Computed values

InGaZnO4 (amorphous), Zn atom (bonded to 4 O; 2.96 Å from the defect) at an O vacancy holding two H (charge 0; as two H on metals; the missing O was bonded to 1 In and 2 Ga; nearest metals Ga at 2.0 Å, Ga at 2.0 Å, In at 2.4 Å, Zn at 2.9 Å and Zn at 3.0 Å) by LAK on r2SCAN geometries (remark: such values missed their lab check; a learned potential made the glass) → zinc-67 quadrupolar coupling C_Q -25.2 MHz